Computed values

crystal, method, remark, shortest distance to an Al atom at the most stable adsorption site [Å], "vertical adatom height in the most favourable adsorption site, referenced to the clean surface's outermost atom [Å]", absolute Hirshfeld spin moment of the adatom at its most stable site [Bohr magnetons]
isolated Mn adatom on Al(110), r²SCAN+rVV10, "the adatom is metastable, as it's lower once it enters or rearranges the surface", 2.57, 1.16, 3.99